compound; system; theory; remark; maximum of the total ionization cross section σ_ion(E) for electron collisions [Å²]
gaseous SiMe3(NiPr2); name: (diisopropylamino)trimethylsilane; binary-encounter-Bethe (BEB) theory on Hartree-Fock orbitals with an ωB97M-V threshold; this method missed its lab check; 29.8